Computed values

rVV10 gives C₄H₈N₁₀O₈ (P1̄) (-0.8% biaxial strain in the (010) plane) (remark: doubtful) a direction-averaged hole mass mh (harmonic mean) of 4.667 m_0.
DFT (r2SCAN) predicts that Sn₂Sc₂O₇ (Fd3̄m) has a direction-averaged hole mass mh (harmonic mean) of 0.999 m_0.
SCAN predicts that Mg4Ge3Se5Te2 (R3m) (-3% biaxial strain in the (0001) plane) has a direction-averaged hole mass mh (harmonic mean) of 1.055 m_0, a strain energy per atom of 16.34 meV atom⁻¹ and a half-trace of the in-plane stress tensor (compression negative) of -3.950 GPa.
rMGGAC predicts that ordered Ga₀.₅Al₀.₅Se (P6̄m2) (-3% biaxial strain in the (0001) plane) has a direction-averaged hole mass mh (harmonic mean) of 0.589 m_0 and a median photon energy of the optical transitions of 6.072 eV.
DFT (r2SCAN) gives CaSiF6 (R-3) (remark: doubtful: it relaxed to a cell whose proportions differ from the given one's by over 8%) a direction-averaged hole mass mh (harmonic mean) of 8.472 m_0.
r2SCAN-L gives CH₄As₂Te (P2₁/c) a direction-averaged hole mass mh (harmonic mean) of 5.556 m_0.
HLE17 gives 3R-MoSe₂ a direction-averaged hole mass mh (harmonic mean) of 1.125 m_0. As measured, MoSe2 (phase not stated) has a hole mass of 0.75 m_e (monolayer, spin-resolved, heavier of two spin-split valence bands).
optPBE-vdW gives InAl2B2Sb4P (Imm2) (on the lattice of InAl2B2Sb4As) a direction-averaged hole mass mh (harmonic mean) of 0.147 m_0.